* AgCrLiO4 in #74: r2SCAN meta-GGA net magnetic moment 0.00 μB/atom
* AsBaCu in #194: r²SCAN+rVV10 net magnetic moment 0.00 μB/atom
* C11b Al2Fe: r2SCAN meta-GGA net magnetic moment 0.00 μB/atom
* Al3BaGe3 in #223: r2SCAN meta-GGA net magnetic moment 0.00 μB/atom
* Br3IZr2 in #11: r²SCAN+rVV10 net magnetic moment 0.00 μB/atom
* Na4Ir5Pd3B8 in P2: r2SCAN meta-GGA net magnetic moment 0.00 μB/atom
* Cs2InScSe4 in #70: GGA-PBE net magnetic moment 0.00 μB/atom
* Ruddlesden-Popper Mo2O7Sr3: GGA-PBE net magnetic moment 0.00 μB/atom
* Rb2NiSb2 in Cmcm: r²SCAN+rVV10 net magnetic moment 0.00 μB/atom
* Cu2Se3Th in #12: r²SCAN+rVV10 net magnetic moment 0.00 μB/atom
* AgF6K2Zn in #123: r2SCAN meta-GGA (remark: the magnetic order is undecided) net magnetic moment 0.00 μB/atom
* MnPuF6 in Fm-3m: r²SCAN+U net magnetic moment 1.12 μB/atom
* As3Sb in #146: r²SCAN+rVV10 net magnetic moment 0.00 μB/atom
* ThI2Cl2 in C2/c: r²SCAN+rVV10 net magnetic moment 0.00 μB/atom
* Cl6OP2 in #2: r²SCAN+D4 net magnetic moment 0.00 μB/atom
* KNaSiF6 in P4/nmm: r2SCAN meta-GGA net magnetic moment 0.00 μB/atom
* LiMnNi2O4 in #13: r²SCAN+U net magnetic moment 0.00 μB/atom
* Tl2Ba2O5 in Ima2: r2SCAN meta-GGA net magnetic moment 0.00 μB/atom
* B4Nb3 in #71: r2SCAN meta-GGA net magnetic moment 0.00 μB/atom
* Nb7O11Si2 in #164: GGA-PBEsol net magnetic moment 0.00 μB/atom
* AsCsMn in #129: r2SCAN meta-GGA net magnetic moment 0.00 μB/atom
* Ni2Pt3Th in #191: r2SCAN meta-GGA net magnetic moment 0.00 μB/atom
* PbPd2Y2 in #127: r2SCAN meta-GGA net magnetic moment 0.00 μB/atom
* Co2O2(SO4)·3H2O in #15: r²SCAN+rVV10 net magnetic moment 0.00 μB/atom